DFT results

Q: What does r²SCAN give for orthorhombic V3MoMn4 (Pmmm, no. 47)?
A: The plasma frequency is 4.27 eV, the rms Fermi velocity is 3.56 ×10⁵ m/s, the resistivity times mean free path is 10.7 ×10⁻¹⁶ Ω m², the lowest plasma frequency is 3.92 eV, the highest plasma frequency is 4.47 eV and the resistivity times mean free path along best axis is 9.73 ×10⁻¹⁶ Ω m².